Task: estimate the DFT (PBEsol) result for ordered LuGa0.5Al0.5O3 in R3, rhombohedral.
Answer: density 8.542 g/cm³, mean distance to the nearest neighbour 1.959 Å, lattice constant a 5.251 Å, lattice constant c 13.26 Å and mean distance from the Lu site to its 6 nearest neighbours 2.223 Å

Q: What does r2SCAN meta-GGA give for Sr2OI2 in Cmmm?
A: The density is 4.751 g/cm³, the mean distance to the nearest neighbour is 2.906 Å, the lattice constant a is 6.102 Å, the lattice constant b is 13.68 Å, the lattice constant c is 3.728 Å and the mean distance from the I site to its 12 nearest neighbours is 3.697 Å.

Q: What does DFT (PBE) give for ZnRh2O4 in Fd-3m (-1% biaxial strain in the (001) plane)?
A: The density is 7.022 g/cm³, the mean distance to the nearest neighbour is 2.031 Å, the shortest distance from Rh to its first shell of neighbours is 2.058 Å, the longest distance from Rh to its first shell of neighbours is 2.065 Å and the strain normal to the (001) plane is 1.120 %.

Q: What does DFT (PBEsol) give for ScInSi2O7 in C2/m, monoclinic?
A: The density is 4.200 g/cm³, the mean distance to the nearest neighbour is 1.720 Å, the lattice constant a is 10.24 Å, the lattice constant b is 8.578 Å, the lattice constant c is 6.573 Å and the β of the conventional cell is 116.0 °.

Q: What does PBE+D3(BJ) give for magnesium chloride in Fm-3m, cubic?
A: The density is 2.548 g/cm³, the mean distance to the nearest neighbour is 2.721 Å, the lattice constant a is 6.284 Å and the shortest distance from Mg to another atom is 2.721 Å.
Experimentally, MgCl2 (rhombohedral, R-3m) has a density of 2.32 g/cm³.

Q: What does PBE+D3(BJ) give for MoNbS4 in P-6m2, hexagonal?
A: The density is 4.896 g/cm³, the mean distance to the nearest neighbour is 2.432 Å, the lattice constant a is 3.223 Å, the lattice constant c is 11.96 Å and the mean distance from the Nb site to its 6 nearest neighbours is 2.449 Å.

Q: What does DFT (PBEsol) give for Cd2AsH in P4/mmm?
A: The density is 7.002 g/cm³, the mean distance to the nearest neighbour is 2.355 Å, the lattice constant a is 4.362 Å, the lattice constant c is 3.749 Å and the mean distance from the Cd site to its 2 nearest neighbours is 2.181 Å.

Task: estimate the DFT (PBEsol) result for ZnWF6 in R-3, rhombohedral.
Answer: density 5.763 g/cm³, mean distance to the nearest neighbour 1.972 Å, lattice constant a 5.058 Å, lattice constant c 14.17 Å and mean distance from the W site to its 6 nearest neighbours 1.963 Å